{"compound": "Zn at the Σ9 (114)[1-10] symmetric tilt grain boundary in bcc Mo", "system": "one solute atom per 0.84 nm²", "method": "RPBE", "remark": "the same calculation in r2SCAN missed its lab check", "E_seg,min (from a bulk Mo substitutional site, negative if bound) [eV]": -0.56}